| Crystal | Symmetry | Case | Theory | Remark | Result |
|---|---|---|---|---|---|
| orthorhombic MoCrHf<sub>2</sub>N<sub>2</sub> | Amm2 | - | AM05 | doubtful | spin polarization ratio near the Fermi energy 17.91 % |
| orthorhombic Ti<sub>2</sub>MoNbO<sub>8</sub> | C222 | (001)-plane biaxial strain: -4.5%, cell clamped out of plane | PBEsol | - | spin polarization ratio near the Fermi energy 1.71 %; maximum local spin moment 1.054 Bohr magnetons |
| tetragonal Pt<sub>8</sub>IrCoNb<sub>2</sub> | P-4m2 | - | r²SCAN | doubtful: the run may have ended in a false, metastable or unconverged electronic or spin state | spin polarization ratio near the Fermi energy -43.63 % |
| NaVS2 | R3m | +1% uniaxial strain along [11-20] | r²SCAN | not the ground state | spin polarization ratio near the Fermi energy 100 % |
| orthorhombic Ag<sub>5</sub>Ni<sub>3</sub> | Cmmm | FM ordering | MS-PBEl | doubtful | spin polarization ratio near the Fermi energy -42.94 % |
| monoclinic RuTl<sub>4</sub>O<sub>4</sub> | C2/m | - | r²SCAN | doubtful | spin polarization ratio near the Fermi energy 89.36 % |
| tetragonal AlFe<sub>4</sub> | I4/m | - | PBEsol | - | spin polarization ratio near the Fermi energy -15.67 %; maximum local spin moment 2.128 Bohr magnetons |
| tetragonal FeYB | P4/nmm | +2% isotropic strain within the (001) plane | PBEsol | doubtful | spin polarization ratio near the Fermi energy -3.70 %; maximum local spin moment 0.094 Bohr magnetons; average in-plane normal stress (+ tensile, − compressive) 2.006 GPa |